At the r2SCAN-L level, the Mo-Pd-Rh compound MoPdRh7 [#44] (remark: doubtful: it includes the strain energy of another functional's geometry) shows an enthalpy of mixing ΔH_mix from the I4/mmm end members MoPd8 and MoRh8 of 14.48 meV/atom.